We ran r²SCAN on PtSiSm (No. 109) and found that its shear modulus is 44 GPa and its Young's modulus is 119 GPa.
We ran r²SCAN+rVV10 on KNaTe (No. 194) and found that its shear modulus is 13 GPa and its Young's modulus is 30 GPa.
We ran r²SCAN on BaZnIn3 (I4mm) and found that its shear modulus is 25 GPa and its Young's modulus is 62 GPa.